Cu3TaS2Te2 (Cmm2) / LDA / hole mass (harmonic mean over directions): 0.473 m_e
Be4CdTe5 (I-4m2), -0.8% strain applied along the [001] axis / r2SCAN / computed band gap: 2.14 eV
ReCoB2 (Amm2) / HSE06 / transverse speed of sound in a polycrystal: 3.561 km/s / elastic Debye temperature: 573.8 K
Y2TeSeF2 (C2/m), -0.5% biaxial strain in the (010) plane / PBEsol (remark: doubtful) / static permittivity: 20.4
Ge4I3Br5 (Cm) / rVV10 / bulk modulus: 19 GPa
Sn2TaSb3O12 (P1) / vdW-DF-cx (remark: doubtful: it includes the strain energy of another functional's geometry) / energy of mixing from SnSb2O6 and SnTa2O6 in the C2/c structure: -8.926 meV/atom
Al4Sn (I4/m) / r2SCAN (remark: without LO-TO splitting) / top optical phonon: 278 cm-1
Ca2MgNP (P4/mmm) / LDA / energy of formation: -1.12 eV/atom
Ag2ZnGeTe4 (I-4), +2.4% shear, axes [100] and [001] / PBEsol (remark: without LO-TO splitting) / top optical phonon: 213 cm-1
Al5As2Sb3 (Imm2) / PBEsol (remark: doubtful: two programs disagree under PBEsol) / mean electron mass: 0.36 m_e
CdAlInGeSbAs3 (P1) / LDA / shear modulus (Hill average): 31.05 GPa / Young's modulus (Hill average): 79.68 GPa / highest zone-centre vibration of the computed cell: 345.9 cm⁻¹ / energy of mixing from CdIn2GeSbAs3 and CdAl2GeSbAs3 in the Cm structure: -0.834 meV/atom / Poisson's ratio (Hill average): 0.283 / longitudinal speed of sound in a polycrystal: 4.362 km/s
Cd3Hg2Zn3S8 (P3m1), at 1.5 GPa / PBEsol (remark: without LO-TO splitting) / top optical phonon: 342 cm-1
Sc4Cu4O4SSe3 (P4mm) / PET-OMAD-S (machine-learned potential) / volume: 14.1 Å³/atom
KSbTe2 (P4mm) / PET-OMat-S+D3(BJ) (machine-learned potential) / volume: 37.7 Å³/atom
TlGa4AlSb6 (P3m1) / LDA / lowest optical phonon at the zone centre (negative if imaginary): 21.92 cm⁻¹
CuAl4 (R-3m) / r2SCAN+SOC / volume: 14.9 Å³/atom
Zr4C3N (Cmmm) / r2SCAN+SOC / volume: 12.8 Å³/atom
IrCuZnSn (I-4m2) / r2SCAN+SOC / density of states within about 0.2 eV of the Fermi level: 0.361 states/eV per atom / mean Fermi velocity: 4.907 10⁵ m/s
CaZr2Ir2 (I4/mmm), -1.5% biaxial strain in the (001) plane / HSE06 / volume: 22.0 Å³/atom
Sc2GaAl (Fm-3m) / MACE-MPA-0 (machine-learned potential) / energy of formation: -0.51 eV/atom
wurtzite MgSe, (11-20) in-plane biaxial strain of +1.5% / r2SCAN / static permittivity: 6.8
InAlGa2S6 (Cm) / MACE-MPA-0+D3(BJ) (machine-learned potential) / energy of formation: -0.83 eV/atom
IrCu7 (Fm-3m) / vdW-DF-cx / energy of formation: 0.04 eV/atom
Ge3S5Te (P31m) / r2SCAN+rVV10 / lattice constant a: 6.056 Å / lattice constant c: 6.086 Å / density: 4.345 g/cm³ / mean distance to the nearest neighbour: 2.419 Å / mean distance from Ge to its 6 nearest neighbours: 2.475 Å